DFT results

compound	symmetry	theory	result
Y2NiIn8	No. 123	DFT (r2SCAN)	real permittivity ε′ at 633 nm -7.7; optical dielectric constant (imaginary part, 633 nm) 32
Zr3RuIr2Ga3	No. 189	DFT (r2SCAN)	zirconium 4d occupation number per atom 3.0; centre of gravity of the occupied Zr 4d states with respect to the Fermi energy -2.64 eV; ruthenium 4d occupation number per atom 7.4; centre of gravity of the occupied Ru 4d states with respect to the Fermi energy -2.25 eV; iridium 5d occupation number per atom 7.9; centre of gravity of the occupied Ir 5d states with respect to the Fermi energy -3.16 eV
C16H20Cl2FeMnN6O2	P-1	r²SCAN+rVV10	pressure derivative of the band gap -29.6 meV/GPa; theoretical dE_g/d ln V 0.45 eV; theoretical slope of the minimum direct gap vs. ln(V/V_0) 0.46 eV; fractional change in magnetic moment per fractional change in volume 0.00; bulk modulus −V(∂P/∂V) 15.3 GPa
NbMnB4	Pbam	DFT (r2SCAN)	main component V_zz of the EFG tensor at Nb 2.72 ×10²¹ V/m²; η of the EFG at Nb 1; abs(C_Q) for Nb 21.1 MHz; highest nuclear quadrupole resonance frequency of niobium 3.21 MHz; main component V_zz of the EFG tensor at Mn -2.57 ×10²¹ V/m²; η of the EFG at Mn 0.03
K3Ag3HgBr8	No. 166	r²SCAN+rVV10	energy above the hull (EAH) 41 meV/atom; E_coh per atom 2.70 eV/atom; crystal density 4.74 g/cc; ΔE_f with SOC -1.037 eV/atom
PaIrAl	No. 189	DFT (r2SCAN)	NN Ir–Al separation 2.61 Å; NN Pa–Ir separation 2.92 Å
Sr2Ru2Rh3B4	No. 69	DFT (r2SCAN)	color coordinate L* 71; CIE 1976 a* coordinate 7; CIE b* 6; CIE 1976 a,b chroma 9
SrSnTa2O7	No. 119	DFT (r2SCAN)	ΔH_f -2.83 eV/atom
CsCuPaS4	No. 11	r²SCAN+rVV10	cesium 5p occupation number per atom 6.0; centre of gravity of the occupied Cs 5p states with respect to the Fermi energy -8.40 eV; copper 3d occupation number per atom 9.5; centre of gravity of the occupied Cu 3d states with respect to the Fermi energy -2.81 eV; protactinium 6d occupation number per atom 2.8; protactinium 5f occupation number per atom 1.7
C12H12Na2O14Rb2	P-1	r²SCAN+rVV10	elastic modulus c24 12.5 GPa; elastic modulus c25 9.1 GPa; elastic modulus c26 8.9 GPa; elastic modulus c34 12.1 GPa; elastic modulus c35 5.6 GPa; elastic modulus c36 9.2 GPa
Tl3PaGe2Te6	No. 12	r²SCAN+rVV10	tellurium 5p band centre (filled states only, valence band top at zero) -2.19 eV
Sc3ZrGe2C2	P3m1	DFT (r2SCAN)	unscreened Drude plasma energy 4.31 eV; lowest of the three principal unscreened plasma energies 0.79 eV; lowest-energy plasmon 17.25 eV; interband absorption edge 0.33 eV; absorptance averaged over the solar spectrum in the opaque limit 47 %; fraction of daylight transmitted by a 10-nm-thick film 26 %